Computed values

| Formula | Case | Theory | Remark | Result |
|---|---|---|---|---|
| amorphous Al$_3$O$_3$N network | reaction Al-O + H2 → Al-H + H-O of one molecule with one Al-O bond, single representative site, d(Al–O) = 1.79 Å, attacked Al coordination: 2 O + 2 N, leaving O coordination: 3 Al, ∠Al–O–Al = 119° and 139° to the breaking bond | rev-vdW-DF2 on r2SCAN+rVV10 geometries | barely checked against measurements; a learned potential made the glass; other bonds change too; probably about 0.2 eV too low, to judge by coupled cluster on molecules; the search is unsure in glasses with a metal; includes the molecule's move from another atom, where it may react more easily; the attacked bond doesn't fully break | E$_a$ (from the molecule's lowest state next to the bond) 1.48 eV |
| Si(100)-(2×1), with one F on each dimer atom | etch step (*Si)2(*SiF)SiF + Cl2(g) → (*Si)2SiClF + *SiClF (Cl2 breaking the Si-Si dimer bond), 1.18 nm² cell | HSE06-D3(BJ)//r2SCAN+rVV10 with a ωB97M-V cluster correction | r2SCAN+rVV10 missed its lab check on barriers; a lower path may exist; for an etchant aimed at that atom, though a free one may go elsewhere | reaction barrier measured from the adsorbed initial state 0.80 eV; TS energy relative to isolated reactants 0.60 eV; overall reaction barrier, taken as the greatest climb from any state to one after it 0.80 eV |